## Sb(0001) on a Sr-terminated SrMoO3(001) (cubic perovskite type) substrate
r²SCAN+rVV10 results
ideal work of separation (W_sep): 0.82 J m⁻²
Young–Dupré contact angle: 0 degrees

## cubic Rh(110) on cubic HoAuSn(110)
r²SCAN+rVV10 results
remark: this method failed a lab check: work of separation
separation work: 3.89 J m⁻²

## cubic HfC(100) on cubic ScN(100)
r²SCAN+rVV10 results
remark: this method failed a lab check: work of separation
separation work: 3.58 J m⁻²

## cubic YPt3(111) on hexagonal Ti2AlN(0001)
r²SCAN+rVV10 results
separation work: 5.29 J m⁻²
minimum distance across the interface d_min: 2.67 angstrom
contact potential difference Φ(YPt3) − Φ(Ti2AlN): -0.50 eV

## trigonal Mg3Sb2(0001) on monoclinic Zn3Mo2O9(001)
r²SCAN+rVV10 results
separation work: 1.15 J m⁻²
minimum distance across the interface d_min: 1.98 angstrom
dipole-induced potential shift at the interface: 0.37 eV

## cubic Cs2GeF6(111) on cubic K2Pt(111)
r²SCAN+rVV10 results
separation work: 0.25 J m⁻²
minimum distance across the interface d_min: 2.83 angstrom
dipole-induced potential shift at the interface: -0.20 eV

## Bi(0001) on a Mo2N(001) (anti-anatase type) substrate
r²SCAN+rVV10 results
ideal work of separation (W_sep): 1.21 J m⁻²
Young–Dupré contact angle: 0 degrees
interfacial distance: 2.44 angstrom

## cubic PrH2(111) on rhombohedral Al2O3(0001)
r²SCAN+rVV10 results
remark: this method failed a lab check: work of separation
separation work: 1.39 J m⁻²

## Ta(110) on Ti2N(111) (anti-rutile structure)
r²SCAN+rVV10 results
ideal work of separation (W_sep): 4.06 J m⁻²
work of adhesion (lesser of the work of separation and twice the metal surface energy): 4.06 J m⁻²
Young–Dupré contact angle: 65 degrees
interfacial distance: 1.16 angstrom

## cubic LuPd(100) on tetragonal CrO2(100)
r²SCAN+rVV10 results
separation work: 5.86 J m⁻²
minimum distance across the interface d_min: 2.04 angstrom
contact potential difference Φ(LuPd) − Φ(CrO2): -2.64 eV

## cubic NdSe(100) on hexagonal CoSn(10-10)
r²SCAN+rVV10 results
separation work: 1.81 J m⁻²
minimum distance across the interface d_min: 2.37 angstrom
contact potential difference Φ(NdSe) − Φ(CoSn): -1.75 eV

## hexagonal Ti3Al(10-10) on cubic BAs(110)
r²SCAN+rVV10 results
remark: this method failed a lab check: work of separation
separation work: 3.26 J m⁻²

## Nb(110) on a MgO(110) (rock salt type) substrate
r²SCAN+rVV10 results
remark: this method failed a lab check: a work of adhesion's change between two substrates
ideal work of separation (W_sep): 2.17 J m⁻²
work of adhesion (lesser of the work of separation and twice the metal surface energy): 2.17 J m⁻²
Young–Dupré contact angle: 97 degrees

## tetragonal V5Si3(100) on cubic PdSb2(100)
r²SCAN+rVV10 results
separation work: 2.91 J m⁻²
minimum distance across the interface d_min: 2.54 angstrom
contact potential difference Φ(V5Si3) − Φ(PdSb2): -0.83 eV

## Cu3Au(111) on NaTaO3(120) (orthorhombic perovskite structure)
r²SCAN+rVV10 results
remark: this method failed a lab check: a work of adhesion's change between two substrates
ideal work of separation (W_sep): 0.53 J m⁻²
work of adhesion (lesser of the work of separation and twice the metal surface energy): 0.53 J m⁻²
Young–Dupré contact angle: 132 degrees

## cubic MgAl2O4(110) on cubic SrTiO3(110)
r²SCAN+rVV10 results
separation work: 2.73 J m⁻²
minimum distance across the interface d_min: 1.83 angstrom
dipole-induced potential shift at the interface: 0.51 eV

## Ima2 Ba2In2O5(100) on I4/mmm Sr3Ti2O7(001)
r²SCAN+rVV10 results
separation work: 1.25 J m⁻²
minimum distance across the interface d_min: 2.08 angstrom
dipole-induced potential shift at the interface: 1.80 eV

## orthorhombic SiB3(110) on orthorhombic LaOS(110)
r²SCAN+rVV10 results
separation work: 2.75 J m⁻²
minimum distance across the interface d_min: 1.46 angstrom
dipole-induced potential shift at the interface: 2.25 eV

## Fm-3m Li2O(111) on P-3m1 ZrS2(0001)
r²SCAN+rVV10 results
separation work: 0.37 J m⁻²
minimum distance across the interface d_min: 2.60 angstrom
dipole-induced potential shift at the interface: -1.42 eV

## Pnnm In4Se3(010) on Fddd Ag2SeO4(011)
r²SCAN+rVV10 results
separation work: 0.53 J m⁻²
minimum distance across the interface d_min: 2.40 angstrom
dipole-induced potential shift at the interface: -0.39 eV

## orthorhombic NiSi(001) on hexagonal Ti2AlN(10-10)
r²SCAN+rVV10 results
separation work: 2.48 J m⁻²
minimum distance across the interface d_min: 1.90 angstrom
contact potential difference Φ(NiSi) − Φ(Ti2AlN): 0.64 eV

## cubic PtIn2(110) on cubic LaAlO3(110)
r²SCAN+rVV10 results
remark: this method failed a lab check: work of separation
separation work: 0.92 J m⁻²

## I4/mmm MoSi2(001) on P42/mcm AgTaF6(001)
r²SCAN+rVV10 results
remark: this method failed a lab check: work of separation
separation work: 0.80 J m⁻²

## cubic TiRe(110) on orthorhombic Ca2Ge(100)
r²SCAN+rVV10 results
remark: this method failed a lab check: work of separation
separation work: 1.81 J m⁻²

## P-62m CaAgAs(10-10) on C2/m As2Te3(001)
r²SCAN+rVV10 results
separation work: 0.87 J m⁻²
minimum distance across the interface d_min: 2.46 angstrom
dipole-induced potential shift at the interface: -1.61 eV

## Fm-3m MgO(100) on R-3m RbLaS2(10-14)
r²SCAN+rVV10 results
separation work: 0.54 J m⁻²
minimum distance across the interface d_min: 2.55 angstrom
dipole-induced potential shift at the interface: -0.13 eV

## tetragonal CaWO4(001) on cubic KF(100)
r²SCAN+rVV10 results
separation work: 0.61 J m⁻²
minimum distance across the interface d_min: 2.31 angstrom
dipole-induced potential shift at the interface: 2.08 eV

## tetragonal LuVO4(100) on cubic BeS(111)B
r²SCAN+rVV10 results
separation work: 0.88 J m⁻²
minimum distance across the interface d_min: 1.56 angstrom
dipole-induced potential shift at the interface: -1.53 eV

## tetragonal WSi2(101) on monoclinic Cu6Sn5(001)
r²SCAN+rVV10 results
separation work: 2.20 J m⁻²
minimum distance across the interface d_min: 2.34 angstrom
contact potential difference Φ(WSi2) − Φ(Cu6Sn5): 0.65 eV

## Ir(001) on an YOF(0001) (rhombohedral oxyfluoride type) substrate
r²SCAN+rVV10 results
remark: this method failed a lab check: a work of adhesion's change between two substrates
ideal work of separation (W_sep): 0.55 J m⁻²
work of adhesion (lesser of the work of separation and twice the metal surface energy): 0.55 J m⁻²
Young–Dupré contact angle: 148 degrees

## cubic TiTc(100) on tetragonal GeO2(100)
r²SCAN+rVV10 results
remark: this method failed a lab check: work of separation
separation work: 3.56 J m⁻²

## P6/mmm TiB2(10-11) on Ia-3 In2O3(110)
r²SCAN+rVV10 results
remark: this method failed a lab check: work of separation
separation work: 2.51 J m⁻²